First-principles data

* HfWVC3 (P3m1): PBEsol elastic constant C33 510.5 GPa, elastic constant C44 236.8 GPa, Drude plasma energy (mean over directions) 4.584 eV, Drude plasma energy (in the basal plane) 4.732 eV, Drude plasma energy (along c) 4.273 eV, resistivity times mean free path, ρλ (mean over directions) 10.91 10⁻¹⁶ Ω m²
* WHfC2 (P-6m2): SevenNet-0 (machine-learned potential) volume 11.7 Å³/atom
* MgAgAs-type LuPtSb: PET-OMAD-S (machine-learned potential) volume 22.5 Å³/atom
* tetragonal PTO (PbTiO3) (No. 99), at p = 12 GPa: r2SCAN (remark: doubtful) electron effective mass 0.71 m_e